DFT results

We ran HSE06 on a complex of a substitutional N impurity at the O site and a substitutional Zr impurity at the La site in hexagonal La₂O₃ (P3̄m1) (charge +1, spin 1/2, on the O site with 6 La at a mean 2.73 Å, about C1 symmetry, nucleus: La with 6 O at 2.36 to 2.81 Å and 1 N at 2.64 Å, 2.64 Å from the atom with the most spin) (remark: this charge is never the stable one; the isotropic part lacks core polarization) and found that its ¹³⁹La A-tensor principal component (smallest in magnitude) is 98.8 MHz, its ¹³⁹La A-tensor principal component (intermediate in magnitude) is 99.3 MHz and its lanthanum-139 principal hyperfine constant Azz (largest in magnitude) is 222 MHz.